## bare amorphous Al2O3, bis(ethylcyclopentadienyl)ruthenium adsorbed on a full inhibitor layer of aniline (bound by aniline → C6H6N* + H*; 2.7 per nm²), 1.11 nm² cell
rev-vdW-DF2//r²SCAN+rVV10 results
remark: not checked against measurements; one patch of a glass that a learned potential made
E_ads of the molecule (negative = bound): -1.18 eV

## a-Si₃N₄ with 4.3 F/nm² and 4.3 NH/nm², bis(ethylcyclopentadienyl)ruthenium adsorbed, at a gas pressure of 10 Pa, in a 1.16 nm² simulation cell
transition-state theory on ωB97M-V//r²SCAN+rVV10 results
remark: not checked against measurements; crowded by its periodic images; one patch of a glass that a learned potential made; the slab has a lower form
log10 of the equilibrium fractional coverage by the intact molecule at 250 °C, ignoring reactions: -4.8

## clean (0001) surface of ruthenium, HfCl4 adsorbed on a full inhibitor layer of butyltrihydroxysilane (bound by Si(nBu)(OH)3 → SiC4H11O3* + ½ H2; 5.1 per nm²), A = 1.57 nm² per cell
optB88-vdW//r²SCAN+rVV10 results
remark: not checked against measurements
E_ads of the molecule (negative = bound): -0.49 eV

## bare NiSi(010) surface, indexed in Pnma with b as the shortest axis, MoF6 adsorbed, A = 1.13 nm² per cell
rev-vdW-DF2//r²SCAN+rVV10 results
remark: not checked against measurements; a lower, reacted state exists; the adsorbed molecule has a nearly broken bond; the slab has a lower form
E_ads of the molecule (negative = bound): -2.55 eV

## clean (111) surface of copper, reaction Ru(tmm)(CO)3 → Ru(tmm)(CO)2* + CO* (Ru(tmm)(CO)3 = tricarbonyl(trimethylenemethane)ruthenium) at a full inhibitor layer of octylphosphonic acid (bound by OctPO3H2 → PC8H18O3* + ½ H2; 5.4 per nm²), at a gas pressure of 10 Pa, in a 1.48 nm² simulation cell
transition-state theory on r²SCAN+rVV10 results
remark: not checked against measurements; a surface atom is drawn up, over an unknown barrier; from a constrained structure, not a true saddle; the final products' energy is unknown; the inhibitors move aside, over an unknown barrier; with estimated vibrations
log10 of the net rate per site in s⁻¹ at 150 °C, for this reaction in the absence of competing ones: -75.5
log10 of the net rate per site in s⁻¹ at 250 °C, for this reaction in the absence of competing ones: -61.3
log10 of the net rate per site in s⁻¹ at 350 °C, for this reaction in the absence of competing ones: -51.6

## amorphous SiO2 with 4.1 OH per nm², reaction O-[C5H10F3Si]* + HfCl4 → O-HfCl3* + [C5H10F3Si]Cl at a full inhibitor layer of (dimethylamino)dimethyl(3,3,3-trifluoropropyl)silane (bound by SiMe2(C2H4CF3)(NMe2) + H* → SiC5H10F3* + C2H7N; 2.1 per nm²), less one molecule per cell,, 1.45 nm² cell
HSE06-D3(BJ)//r²SCAN+rVV10 results
remark: not checked against measurements; one patch of a glass that a learned potential made; the slab has a lower form
apparent barrier (transition state vs. separated reactants): 0.27 eV
transition-state energy relative to the adsorbed state: 1.27 eV
reaction energy to the adsorbed products, relative to the separated reactants: -0.94 eV
reaction energy from the separated reactants to the separated products: -0.23 eV

## amorphous MoO₃, OH coverage 4.1 nm⁻² (native MoOx model), reaction O-[C3H9Si]* + MoCl5 → O-MoCl4* + [C3H9Si]Cl at a full inhibitor layer of (dimethylamino)trimethylsilane (bound by SiMe3(NMe2) + H* → SiC3H9* + C2H7N; 2.7 per nm²), less one molecule per cell,, A = 1.46 nm² per cell
r²SCAN+rVV10 results
remark: not checked against measurements; may be too low, as electrons probably enter the slab's coarsely sampled conduction band; one patch of a glass that a learned potential made
apparent barrier (transition state vs. separated reactants): 1.71 eV
transition-state energy relative to the adsorbed state: 2.90 eV

## bare amorphous HfO2, reaction MoF6 → MoF5* + F*, 1.19 nm² cell, gas at 10 Pa
transition-state theory on optB88-vdW//r²SCAN+rVV10 results
remark: r2SCAN+rVV10 missed its lab check on sticking probabilities; a higher saddle may lie on the way; a lower, reacted state exists; an upper limit; no saddle was found; one patch of a glass that a learned potential made
log10 of the reaction probability per impingement at T = 250 °C: 0.0

## θ-TaN(0001), with a full layer of NH in the places of the next N, (dimethylamino)trimethylsilane adsorbed, 0.89 nm² cell
transition-state theory on rev-vdW-DF2//r²SCAN+rVV10 results
remark: not checked against measurements; a structure isn't fully relaxed; its electronic state is in doubt
molecular desorption activation energy from the local Arrhenius slope at 250 °C: 0.47 eV
base-10 logarithm of the rate constant for desorption of the intact molecule in s⁻¹ at 150 °C: 11.8
base-10 logarithm of the rate constant for desorption of the intact molecule in s⁻¹ at 250 °C: 12.9

## clean (110) surface of tungsten, reaction Ru(EtCp)2 → C14H17Ru* + H* (by C-H scission; Ru(EtCp)2 = bis(ethylcyclopentadienyl)ruthenium) at a full inhibitor layer of butanethiol (bound by BuSH → C4H9S* + ½ H2; 6.1 per nm²), A = 1.48 nm² per cell
optB88-vdW//r²SCAN+rVV10 results
remark: not checked against measurements; from a constrained structure, not a true saddle
apparent barrier (transition state vs. separated reactants): 5.61 eV
transition-state energy relative to the adsorbed state: 6.22 eV
change in transition-state energy due to the inhibitor (inhibited − uninhibited, most favorable site on each): 8.73 eV

## amorphous WO3 with 4.1 OH per nm² (a model of tungsten's native oxide), carrying the product of O-H* + Mo(cht)(CO)3 → O-Mo(CO)3(cht·H)*, reaction Mo(CO)3(cht·H)* + H2 → MoH(CO)3(cht·H)* + H* (with that H on an atom that held the fragment), 1.46 nm² cell
r²SCAN+rVV10 results
remark: not checked against measurements; a lower path may exist; an unconfirmed saddle; one patch of a glass that a learned potential made; the precursor's own reaction is doubtful
transition-state energy relative to the adsorbed state: 1.15 eV
apparent barrier (transition state vs. separated reactants): 1.06 eV

## hydroxylated wurtzite ZnO(0001), with 5.6 bridging OH per nm², tricarbonyl(trimethylenemethane)ruthenium adsorbed on a full inhibitor layer of (dimethylamino)trimethylsilane (bound by SiMe3(NMe2) + H* → SiC3H9* + C2H7N; 2.8 per nm²), 1.44 nm² cell
rev-vdW-DF2//r²SCAN+rVV10 results
remark: not checked against measurements; the polar slab has an unscreened field
E_ads of the molecule (negative = bound): -0.33 eV